## Ru<sub>5</sub>Nb<sub>3</sub>B<sub>2</sub> (space group P4/mbm)
r2SCAN results
volume: 13.3 Å³ per atom